Simulation summary

| Crystal | Symmetry | Functional | Result |
|---|---|---|---|
| tetragonal Fr2RbZrOF5 | I4mm, No. 107 | r2SCAN with spin–orbit coupling | magnitude of the valence-band spin splitting 4 meV; α (VB spin splitting) 0.07 eV Å; spin splitting of the conduction band 0.00 meV |
| tetragonal PrNdS2F2 | P4mm, No. 99 | r2SCAN shifted to the HSE06 gap | n∞ 2.30; electronic contribution to the dielectric constant 5.31; index of refraction n for 589 nm light 2.41; long-wavelength birefringence 0.166; birefringence value (Δn) at λ = 589 nm 0.220; photon energy at which the direct absorption coefficient reaches 1 μm⁻¹ 2.64 eV |
| orthorhombic Ba8In3Ga2 intermetallic | Cmmm, No. 65 | r2SCAN meta-GGA | net magnetic moment μ 0.17 μ_B/atom |
| ScCoRuP2 | I-4m2 | r2SCAN meta-GGA | Sc-3d N(EF) per eV per Sc atom 0.53; Co-3d N(EF) per eV per Co atom 0.55; Ru-4d N(EF) per eV per Ru atom 0.47; P-3p N(EF) per eV per P atom 0.14 |